Task: estimate the EAM (force field) result for MgPd$_{3}$Co$_{2}$ [#164].
Answer: lowest optical phonon frequency at Γ (imaginary shown as negative) 52.43 1/cm

Q: What does GGA-PBEsol give for Hg$_{5}$MgS$_{4}$Te$_{2}$ [#156]?
A: The heat of formation is -0.34 eV/atom.

Q: What does r2SCAN+rVV10 give for Co$_{4}$PtNi [#191] (at 12 GPa)?
A: The mean density of states in a window of roughly ±0.2 eV centred on E$_{F}$ is 0.743 states/eV per atom, the spin polarization around the Fermi energy is -66.33 % and the maximum site-projected spin moment is 2.043 μB.

Q: What does HSE06 hybrid DFT give for Zn$_{3}$CdSSe$_{2}$Te [#1] (+1.6% uniaxial strain along [001], other dimensions held)?
A: The calculated direct gap E$_{g}$,dir is 1.937 eV.

Task: estimate the GGA-PBEsol result for magnesium germanium nitride [#166].
Answer: lattice contribution to the thermal conductivity normal to the c axis at 300 K 21.10 W/mK and κ$_{L}$ along the c axis at 300 K 15.32 W/mK

Task: estimate the r2SCAN+SOC result for MgLi2SiTe4 [I-42m] (-2% uniaxial strain along [100]).
Answer: atomic volume 30.3 Å³/atom

Q: What does HSEsol give for CsCl-type iron monoaluminide (remark: without LO-TO splitting)?
A: The maximum zone-center phonon frequency (no LO-TO splitting) is 347 1/cm.

Q: What does HSE06 hybrid DFT give for SrMnIrP$_{2}$ [#119]?
A: The calculated band gap is 0.00 eV.

Q: What does DFT-LDA give for CuCd2GaTe4 [I-4]?
A: The lowest optical phonon frequency at Γ (imaginary shown as negative) is 41.62 1/cm.

Q: What does r2SCAN meta-GGA give for Hg$_{7}$Se$_{6}$Te [#160] (at 0.5 GPa)?
A: The lowest optical phonon frequency at Γ (imaginary shown as negative) is 12.41 1/cm.

Task: estimate the GGA-PBEsol result for Zr$_{2}$MoWGe$_{4}$Si$_{4}$ [#21].
Answer: heat of formation -0.39 eV/atom

Q: What does PBEsol+DMFT give for TaNiAl2 [P4/mmm]?
A: The maximum long-time d-shell magnetic moment in the paramagnetic phase is 0.034 μB, the highest instantaneous on-site magnetic moment of the d electrons is 0.921 μB and the effective mass enhancement is 1.057.

Task: estimate the GGA-PBEsol result for LiTiPdAl [F-43m].
Answer: lowest optical phonon frequency at Γ (imaginary shown as negative) 212.5 1/cm and refractive index difference n$_{e}$ − n$_{o}$ 0.000

Q: What does r2SCAN meta-GGA give for ordered Zn$_{0.2}$Cd$_{0.8}$S$_{0.2}$Se$_{0.2}$Te$_{0.6}$ [Cm] (remark: doubtful)?
A: The m$_{h}$* (harmonic average over directions) is 0.235 m_e.

Q: What does PET-MAD-S 1.6 (machine-learned potential) give for TlAlCl$_{2}$F$_{4}$ [#12]?
A: The bulk modulus B is 34 GPa.

Q: What does HSE06 hybrid DFT give for LiBiOSe [P4/nmm] (-2.25% biaxial strain in the (001) plane)?
A: The calculated direct gap E$_{g}$,dir is 2.403 eV.